4H-SiC in P6₃mc, chromium-on-silicon substitution, 4H polytype, charge -1, spin 3/2, on the quasi-cubic site of Si, about Cs symmetry, nucleus: C with 3 Si at 1.85 to 1.86 Å and 1 Cr at 2.02 Å, 2.02 Å from the atom with the most spin; r2SCAN on HSE06 geometries (remark: in a test radical the isotropic part was over 25% off the all-electron value); isotropic ¹³C hyperfine coupling a -14.2 MHz; axial ¹³C hyperfine coupling b (A∥ = a + 2b) 0.58 MHz
gaseous BH2(PH3)⁺, singlet, cation of: dihydrido(phosphine)boron; ωB97X-D3(BJ); zero-point energy 1.301 eV; lowest harmonic wavenumber 60 cm-1; highest harmonic wavenumber 2823 cm-1
amorphous In-Ga-Zn-O (In:Ga:Zn = 2:1:3), O atom (neighbours Zn at 2.03 Å (which has 4 O), Zn at 2.09 Å (4 O), In at 2.20 Å (4 O), In at 2.20 Å (6 O); 4.89 Å from the defect) at an O vacancy holding one H (charge 0; as H on metal; the missing O was bonded to 2 In and 1 Zn; nearest metals Zn at 1.8 Å, In at 2.1 Å, In at 2.3 Å, In at 3.4 Å and Zn at 3.4 Å); HSE06 on r2SCAN geometries (remark: a learned potential made the glass; it may ionize in a larger cell; this form is never the stable one in HSE06); net s spin on the atom (in its PAW sphere) 0.007 electrons; net p spin on the atom (in its PAW sphere) 0.054 electrons
gaseous AlF2(C2H5); ωB97M-V//r2SCAN+rVV10 (remark: only r2SCAN+rVV10 has a lab check's verdict); dimerisation energy (per dimer, negative if bound) -2.04 eV